Crystal	Space group	Case	Theory	Calculated bandgap [eV]	experiment
tetragonal CeRuSiH(100) surface	P4/nmm, No. 129	film 8.3 angstroms in thickness	PBEsol+SOC	0.0	bulk CeRuSiH (P4/nmm): band gap = 0 eV (a metal, no gap)